rSCAN predicts that the (110) surface plane of TiVGe4 (F222) (d_slab = 8.6 Å) has a N(E) within ~0.2 eV of E_F of 0.457 states/eV per atom, a spin polarisation near the Fermi level of 15.28 % and a largest single-site spin moment (m_max) of 1.807 μ_B.
PBEsol gives the (001) surface plane of ReSi (P213) (d_slab = 7.1 Å) a N(E) within ~0.2 eV of E_F of 0.741 states/eV per atom.
LDA (VWN) predicts that the (110) surface plane of FeCu (P4/mmm) (d_slab = 5.2 Å) has a N(E) within ~0.2 eV of E_F of 1.144 states/eV per atom, a spin polarisation near the Fermi level of -69.56 % and a largest single-site spin moment (m_max) of 2.807 μ_B.
r2SCAN predicts that Janus PtSSe (P3m1) (remark: doubtful) has a N(E) within ~0.2 eV of E_F of 0.113 states/eV per atom.